{"compound": "Ag1 Al1 Pt1 Rh1", "space_group": "F4̄3m, No. 216", "method": "r²SCAN", "lattice constant a [Å]": 6.227, "volumetric mass density [g cm⁻³]": 11.91, "⟨dNN⟩ [Å]": 2.696, "minimum first-shell distance around Pt [Å]": 2.696, "longest Pt–neighbour distance in the first coordination sphere [Å]": 2.696}
{"compound": "Al3 Cu6 Nb1 Ti2", "space_group": "P4/mmm, No. 123", "method": "GGA-PBEsol", "lattice constant a [Å]": 2.841, "c [Å]": 19.98, "volumetric mass density [g cm⁻³]": 6.703, "⟨dNN⟩ [Å]": 2.567, "minimum first-shell distance around Ti [Å]": 2.674, "longest Ti–neighbour distance in the first coordination sphere [Å]": 2.841}